{"formula": "unsupported (011) nanosheet comprising 4 cationic layers of orthorhombic Pca21-HfO2", "case": "polar along c, both faces bare", "xc": "PBEsol on r²SCAN+rVV10 geometries", "remark": "not checked against measurements", "energy of the crystal that it was cut from relative to the bulk monoclinic (P21/c) phase [meV per cation]": 60.0}
{"formula": "unsupported (101) nanosheet comprising 4 cationic layers of orthorhombic Pca21-ZrO2", "case": "polar along c, both faces bare", "xc": "one-shot HSE06 on r²SCAN+rVV10 orbitals and geometries", "remark": "not checked against measurements", "energy of the crystal that it was cut from relative to the bulk monoclinic (P21/c) phase [meV per cation]": 62.4}